First-principles data

K2LiMnBr5 [Cmc2_1]
functional: r2SCAN+U+rVV10
n(K 3p) per atom summed over filled states: 6.0
barycentre of the filled part of the K 3p band referenced to the valence band edge Ev: -11.78 eV
n(Mn 3d) per atom summed over filled states: 5.2
barycentre of the filled part of the Mn 3d band referenced to the valence band edge Ev: -3.03 eV
n(Br 4p) per atom summed over filled states: 5.7
barycentre of the filled part of the Br 4p band referenced to the valence band edge Ev: -1.24 eV